{"compound": "WOF⁻(g) → WO(g) + F⁻(g)", "method": "ωB97M-V//ωB97X-D3(BJ)", "remark": "not checked against measurements; a ground state's spin is unsure", "0 K dissociation energy [eV]": 4.37}